Calculated properties

tetragonal Ti2SiSeS in P4/nmm, #129
functional: r2SCAN meta-GGA
enthalpy of formation: -1.20 eV atom⁻¹

triclinic SnGeO2F4 in P-1, #2
functional: r²SCAN+rVV10
enthalpy of formation: -2.33 eV atom⁻¹

La4SbO4Cl2 in I4/mmm
functional: r²SCAN+rVV10
enthalpy of formation: -3.31 eV atom⁻¹

ZrSn2Se4 in Pbam
functional: r²SCAN+rVV10
enthalpy of formation: -0.91 eV atom⁻¹